Computed values

r2SCAN meta-GGA predicts that Ag₂Al₃Zn (space group #194) has a real part ε_1 of the complex permittivity for 633 nm light of -26 and an Im(ε) at 633 nm of 26.

r²SCAN+rVV10 predicts that La₈P₃SSe₄ (space group #166) has a real part ε_1 of the complex permittivity for 633 nm light of 2.5 and an Im(ε) at 633 nm of 1.3.

r2SCAN meta-GGA predicts that AlNb₂Ru₅Si₂ (space group #127) has a real part ε_1 of the complex permittivity for 633 nm light of 9.0 and an Im(ε) at 633 nm of 25.

r2SCAN meta-GGA predicts that MgRh₅Zr₄ (space group #123) has a real part ε_1 of the complex permittivity for 633 nm light of -2.1 and an Im(ε) at 633 nm of 13.

r2SCAN meta-GGA gives Ca3Ni2Ge7 (space group Cmmm) a real part ε_1 of the complex permittivity for 633 nm light of -6.1 and an Im(ε) at 633 nm of 16.

r²SCAN+rVV10 gives Ca₂La₄N₂Sb₃ (space group #139) a real part ε_1 of the complex permittivity for 633 nm light of 10 and an Im(ε) at 633 nm of 5.2.

r2SCAN meta-GGA predicts that HfPt₄Ta (space group #12) has a real part ε_1 of the complex permittivity for 633 nm light of 14 and an Im(ε) at 633 nm of 12.

r2SCAN meta-GGA gives PdRh₄Y₅ (space group #123) a real part ε_1 of the complex permittivity for 633 nm light of -5.3 and an Im(ε) at 633 nm of 9.5.

r2SCAN meta-GGA gives Bi₂FLa₂OS₄ (space group #115) a real part ε_1 of the complex permittivity for 633 nm light of 4.8 and an Im(ε) at 633 nm of 2.1.

r2SCAN meta-GGA predicts that skutterudite LaRu₄Sb₁₂ has a real part ε_1 of the complex permittivity for 633 nm light of 22 and an Im(ε) at 633 nm of 23.

r2SCAN meta-GGA gives Ge₃NiZr₃ (space group #12) a real part ε_1 of the complex permittivity for 633 nm light of 4.4 and an Im(ε) at 633 nm of 19.

r2SCAN meta-GGA gives CuInNiY (space group #216) a real part ε_1 of the complex permittivity for 633 nm light of -8.4 and an Im(ε) at 633 nm of 12.

r²SCAN+rVV10 predicts that As₂La₆P₃S (space group #12) has a real part ε_1 of the complex permittivity for 633 nm light of 8.4 and an Im(ε) at 633 nm of 7.0.

r2SCAN meta-GGA gives Dy2Pd2Cd (space group P4/mbm) a real part ε_1 of the complex permittivity for 633 nm light of -4.7 and an Im(ε) at 633 nm of 12.

r2SCAN meta-GGA predicts that Hf₄Ni₃Pd (space group #25) has a real part ε_1 of the complex permittivity for 633 nm light of -0.04 and an Im(ε) at 633 nm of 18.

r2SCAN meta-GGA gives Mg2HfPd2 (space group Cmmm) a real part ε_1 of the complex permittivity for 633 nm light of -7.0 and an Im(ε) at 633 nm of 9.1.

r2SCAN meta-GGA predicts that CoPdTa (space group #63) has a real part ε_1 of the complex permittivity for 633 nm light of 9.7 and an Im(ε) at 633 nm of 28.

r²SCAN+rVV10 predicts that Sb₂SnSr₂ (space group #127) has a real part ε_1 of the complex permittivity for 633 nm light of -0.39 and an Im(ε) at 633 nm of 15.

r2SCAN meta-GGA predicts that GeLa₂Rh₃ (space group #166) has a real part ε_1 of the complex permittivity for 633 nm light of -0.05 and an Im(ε) at 633 nm of 22.

r2SCAN meta-GGA predicts that GaIn₂Sr (space group #129) has a real part ε_1 of the complex permittivity for 633 nm light of -5.2 and an Im(ε) at 633 nm of 34.

r2SCAN meta-GGA predicts that ScNbB3 (space group Cmcm) has a real part ε_1 of the complex permittivity for 633 nm light of 6.6 and an Im(ε) at 633 nm of 16.

r2SCAN meta-GGA gives CuRhSb₂Sr (space group #129) a real part ε_1 of the complex permittivity for 633 nm light of -3.1 and an Im(ε) at 633 nm of 7.9.

r2SCAN meta-GGA predicts that Ca2ZrPt3Ge4 (space group P-4m2) has a real part ε_1 of the complex permittivity for 633 nm light of 1.8 and an Im(ε) at 633 nm of 20.

r2SCAN meta-GGA predicts that NbMn4Ga (space group F-43m) has a real part ε_1 of the complex permittivity for 633 nm light of -5.0 and an Im(ε) at 633 nm of 34.